| Formula | Space group | Case | Theory | Result |
|---|---|---|---|---|
| C14H4S12 | P-1, No. 2 | pressurized to 4 GPa | r2SCAN+D3(BJ) | calculated E_g (direct) 0.798 eV |
| CsGaO2 | Fd-3m, No. 227 | - | MACE-MPA-0 (machine-learned potential) | mean atomic volume 19 Å³/atom |